Calculated properties

Formula, Space group, Case, Functional, Remark, Result
α2-trititanium aluminide, -, +2.4% shear strain between [0001] and [1-100], r2SCAN, -, lowest optical phonon at the zone centre (negative if imaginary) 155.1 cm⁻¹
Sc₂InN₃, "Immm, orthorhombic", "+2.4% biaxial strain in the (001) plane, other dimensions held", PET-OMAD-S (machine-learned potential), -, "energy relative to the unstrained cell 18.31 meV/atom; mean in-plane stress, positive in tension 10.00 GPa"
Si3P4, P63/m, at 2 GPa, PBE, -, volume 21.3 Å³ per atom
Fe₃AlH, "Pm3̄m, cubic", -2.4% uniaxial strain along [110], LDA, -, density of states within about 0.2 eV of the Fermi level 1.005 states/eV per atom; spin polarisation near the Fermi level -53.14 %; largest spin moment on one atom 1.955 μB
CdPTe3, C2/m, -, PET-OMAD-S+D3(BJ) (machine-learned potential), without LO-TO splitting, highest zone-center phonon frequency 398 cm⁻¹
NaFeGaF₆, "P321, trigonal", -, PBE+U, -, net magnetic moment 0.44 μB per atom
ordered VS₁.₅Se₀.₅, "P3̄m1, trigonal", -, LDA, -, net magnetic moment 0.19 μB per atom
manganese selenide, "P6₃/mmc, hexagonal", +1.5% biaxial strain in the (10-10) plane, HSE06, -, net magnetic moment 0.00 μB per atom
Cu3Au-type PdCu₃, -, +1% biaxial strain in the (111) plane, WC, -, "density of states within about 0.2 eV of the Fermi level 0.373 states/eV per atom; mean Fermi velocity 6.317 10⁵ m/s; energy relative to the unstrained cell 1.616 meV/atom; mean in-plane stress, positive in tension 2.818 GPa"
Pt₃NiGeSi₃, "Pm, monoclinic", -, PBE, -, formation energy -0.56 eV per atom
GaAl2Sb3, P3m1, -, GW (G0W0@PBE), -, theoretical smallest direct gap 1.007 eV
ordered AlSe₀.₇₅S₀.₂₅, "P3m1, trigonal", -, r2SCAN+D3(BJ), -, hole mass (harmonic mean over directions) 0.548 m_e
dicobalt silicide, "P6₃/mmc, hexagonal", at 10 GPa, PBE, -, density of states within about 0.2 eV of the Fermi level 0.864 states/eV per atom
Pb₃Ge₃WO₁₂, "R3, rhombohedral", -, PBEsol, -, lattice constant a 11.41 Å; lattice constant c 8.644 Å; density 6.213 g/cm³; mean distance to the nearest neighbour 1.858 Å; shortest distance from Pb to its first shell of neighbours 2.373 Å; longest distance from Pb to its first shell of neighbours 2.439 Å
YScAl₄N₆, "Cm, monoclinic", +0.75% biaxial strain in the (001) plane, r2SCAN, -, "hole mass (harmonic mean over directions) 0.519 m_e; energy relative to the unstrained cell 0.757 meV/atom; mean in-plane stress, positive in tension 1.637 GPa"
ordered Ge₁.₅Si₁.₅N₄, "R3, rhombohedral", -, PBEsol, -, theoretical band gap 2.68 eV